We ran PET-OMAD-S (machine-learned potential) on SnGe6Si (space group R3m) and found that its E_f is 0.04 eV/atom.
When Ba3Ti2SnO9 (space group P-3m1) is calculated with DFT (r2SCAN), the E_f is -3.09 eV/atom.
When ZrW3B4 (space group Pmm2) is calculated with PET-OMAD-S (machine-learned potential), the E_f is -0.55 eV/atom.
When Zr2Au (space group C2/m) is calculated with r2SCAN+SOC (remark: doubtful: it includes the strain energy of another functional's geometry), the E_f is -0.49 eV/atom.